r²SCAN gives an In atom (bonded to 5 O; to 6 O without the defect; 3.77 Å from the defect) at interstitial H (charge -1; as H on metal; nearest metals Zn at 1.6 Å, Ga at 1.8 Å, Ga at 2.7 Å, In at 3.1 Å and Ga at 3.3 Å) in a-InGaZnO4 (remark: such values missed their lab check, which had only other elements; a learned potential made the glass; usually not the lowest form at this charge) an indium-115 quadrupolar coupling C_Q of 165 MHz and an asymmetry parameter η of the electric field gradient tensor of 0.43. scalar-relativistic LDA predicts that an isolated neutral Ti–Mo atom pair (lowest-energy electronic solution found, head-on encounter, energy as ECM) (remark: not checked against measurements) has a distance of closest approach r0 at E = 1 eV of 1.474 Å, a distance of closest approach r0 at E = 3 eV of 1.435 Å, a distance of closest approach r0 at E = 10 eV of 1.343 Å, a distance of closest approach r0 at E = 30 eV of 1.201 Å, a distance of closest approach r0 at E = 100 eV of 0.994 Å and a distance of closest approach r0 at E = 300 eV of 0.796 Å. HSE06-D3(BJ)//r2SCAN+rVV10 with a ωB97M-V cluster correction gives the etch step (*O)2SiF2 + MeOH(g) → (*O)SiF2(OCH3) + *OH (MeOH breaking the Si-O back bond) on hydroxylated α-quartz SiO2(0001) (9.7 geminal silanols/nm²) (simulation box with 1.44 nm² in-plane area) (remark: r2SCAN+rVV10 missed its lab check on barriers; a higher saddle may lie on the way) a ΔE‡ relative to the adsorbed reactants of 1.39 eV, a TS energy relative to isolated reactants of 0.62 eV and an Ea (reverse) of 0.86 eV. RPBE predicts that W at the Σ19 (116)[1-10] symmetric tilt grain boundary in bcc Mo (one solute atom per 0.61 nm²) (remark: the same calculation in r2SCAN missed its lab check) has an E_seg,min (from a bulk Mo substitutional site, negative if bound) of 0.00 eV. optB88-vdW//rev-vdW-DF2 predicts that chlorine transfer from adsorbed TaCl4 to the N-terminated ε-TaN(10-11) surface to form adsorbed TaCl3 (remark: the same calculation in rev-vdW-DF2 missed its lab check) has an activation barrier relative to the adsorbed reactant of 0.19 eV. binary-encounter-Bethe (BEB) theory on Hartree-Fock orbitals with an ωB97M-V threshold gives gaseous Ge(SH) (name: (sulfanyl)germanium) (remark: not checked against measurements) a peak value of the total electron ionisation cross-section Q_ion of 8.38 Å² and an electron energy at which the ionization cross section peaks of 53 eV. LDA on PBEsol geometries predicts that randomly distributed H interstitials in orthorhombic TiSi2 in Fddd (defect-to-lattice-site ratio 11.9:100) has a N(EF) of 0.21 states/(eV atom). RPBE on rescaled r2SCAN geometries predicts that cleavage on the (100) plane of NiAl in Pm-3m (cut between atomic planes 1.43 Å apart, with Ni outermost on one side and Al on the other) (remark: not checked against measurements; may be of another magnetic state) has a relaxed cleavage energy (sum over both faces, 1×1 cell) of 4.26 J/m^2, an ideal work of separation W_sep to create two unrelaxed surfaces of 4.42 J/m^2 and a peak cohesive stress in unrelaxed cleavage, approximated by the stress at r2SCAN's peak-stress opening of 24.2 GPa. transition-state theory on r2SCAN+rVV10 gives the reaction [C2H3O2]* + Hf(NMe2)4 → NMe2* + [C2H3O2]Hf(NMe2)3* (Hf(NMe2)4 = tetrakis(dimethylamido)hafnium) at a full inhibitor layer of acetic acid (bound by AcOH → C2H3O2* + ½ H2; 6.8 per nm²) on clean (0001) surface of cobalt (lateral cell area 1.47 nm², under 10 Pa of gas) (remark: not checked against measurements; from a constrained structure, not a true saddle; with estimated vibrations) a lg(A/s⁻¹) for the forward reaction of the adsorbed reactant, T = 250 °C of 9.9 and a log10 of the first-order rate constant for reaction of the adsorbed species, in s⁻¹, at 250 °C of -18.0. ωB97M-V/SMD//B3LYP-D4 with no outer waters predicts that [Hf(HPO4)(OH)3(H2O)2]− in water (distorted octahedral, singlet, ligand bound by 1 phosphoryl O, protonated at phosphoryl O; ligand, in any protonation state: phosphate) has a Wiberg bond order from Hf to the ligand's phosphoryl O of 0.57, a lowest Hf–OH WBI of 0.80, a largest Hf–O(hydroxo) Wiberg bond index of 0.83, a lowest Hf–OH2 Wiberg bond index of 0.31 and a max. WBI(Hf–OH2) of 0.32. transition-state theory on optB88-vdW//r2SCAN+rVV10 predicts that the reaction Ru(tmm)(CO)3 → Ru(tmm)(CO)2* + CO* (Ru(tmm)(CO)3 = tricarbonyl(trimethylenemethane)ruthenium) at a full inhibitor layer of acetic acid (bound by AcOH → C2H3O2* + ½ H2; 7.4 per nm²) on clean (110) surface of tungsten (lateral cell area 1.48 nm², under 10 Pa of gas) (remark: not checked against measurements; from a constrained structure, not a true saddle; with estimated vibrations) has a log10 of the first-order rate constant for reaction of the adsorbed species, in s⁻¹, at 250 °C of -56.9. transition-state theory on HSE06-D3(BJ)//r2SCAN+rVV10 predicts that the reaction O-H* + Ru(EtCp)2 → O-Ru(EtCp)* + EtCpH (Ru(EtCp)2 = bis(ethylcyclopentadienyl)ruthenium) at a full inhibitor layer of aniline (bound by aniline + OH* → C6H6N* + H2O; 4.2 per nm²), less one molecule per cell, on amorphous HfO2 with 6.7 OH/nm² (lateral cell area 1.19 nm², under 10 Pa of gas) (remark: not checked against measurements; no saddle was found; one patch of a glass that a learned potential made; the products lie above the transition state; with estimated vibrations) has a log10 γ (γ = reaction probability per collision) at 250 °C of -16.2.